DFT results

- gas-phase reaction SiCp(OMe)3 → Si(OMe)3 + Cp: a collision-limit estimate on ωB97M-V//PBE0-D3(BJ) (remark: not checked against measurements) log10 of an upper bound on the high-pressure rate constant in s⁻¹ (200 °C) -17.5, log10 of an upper bound on the high-pressure rate constant in s⁻¹ (300 °C) -11.0, log10 of an upper bound on the high-pressure rate constant in s⁻¹ (400 °C) -6.4
- the gas-phase reaction BeI2 → BeI + I: a collision-limit estimate on CCSD(T)//PBE0-D3(BJ) (remark: not checked against measurements) log10 of an upper bound on the high-pressure rate constant in s⁻¹ (200 °C) -26.1, log10 of an upper bound on the high-pressure rate constant in s⁻¹ (300 °C) -18.7, log10 of an upper bound on the high-pressure rate constant in s⁻¹ (400 °C) -13.5
- gas-phase reaction TeI2 → TeI + I: a collision-limit estimate on r2SCAN-D4//PBE0-D3(BJ) (remark: not checked against measurements; spin-orbit coupling is treated only roughly) log10 of an upper bound on the high-pressure rate constant in s⁻¹ (200 °C) -0.6, log10 of an upper bound on the high-pressure rate constant in s⁻¹ (300 °C) 2.2, log10 of an upper bound on the high-pressure rate constant in s⁻¹ (400 °C) 4.2
- gas-phase reaction InF3(SMe2) → InF3 + Me2S: a collision-limit estimate on r2SCAN-D4//PBE0-D3(BJ) (remark: not checked against measurements) log10 of an upper bound on the high-pressure rate constant in s⁻¹ (200 °C) 2.9, log10 of an upper bound on the high-pressure rate constant in s⁻¹ (300 °C) 5.4, log10 of an upper bound on the high-pressure rate constant in s⁻¹ (400 °C) 7.2
- gas-phase reaction Zn(dmap)2 → Zn(dmap) + dmap, dmap: 1-dimethylamino-2-propoxo: a collision-limit estimate on PBE0-D3(BJ) (remark: not checked against measurements) log10 of an upper bound on the high-pressure rate constant in s⁻¹ (200 °C) -21.1, log10 of an upper bound on the high-pressure rate constant in s⁻¹ (300 °C) -13.7, log10 of an upper bound on the high-pressure rate constant in s⁻¹ (400 °C) -8.4
- gas-phase reaction Zn(acac)2(PMe3) → Zn(acac)2 + PMe3, acac: acetylacetonato: a collision-limit estimate on PBE0-D3(BJ) (remark: not checked against measurements; at the collision or kT/h limit) log10 of an upper bound on the high-pressure rate constant in s⁻¹ (300 °C) 13.1
- gas-phase reaction PCl2(OiPr) → PCl2 + OiPr: a collision-limit estimate on r2SCAN-D4//PBE0-D3(BJ) (remark: not checked against measurements) log10 of an upper bound on the high-pressure rate constant in s⁻¹ (200 °C) -18.3, log10 of an upper bound on the high-pressure rate constant in s⁻¹ (300 °C) -11.7, log10 of an upper bound on the high-pressure rate constant in s⁻¹ (400 °C) -7.0
- gas-phase reaction HfF4(PMe3) → HfF4 + PMe3: a collision-limit estimate on CCSD(T)//PBE0-D3(BJ) (remark: not checked against measurements) log10 of an upper bound on the high-pressure rate constant in s⁻¹ (200 °C) 8.3, log10 of an upper bound on the high-pressure rate constant in s⁻¹ (300 °C) 10.0, log10 of an upper bound on the high-pressure rate constant in s⁻¹ (400 °C) 11.1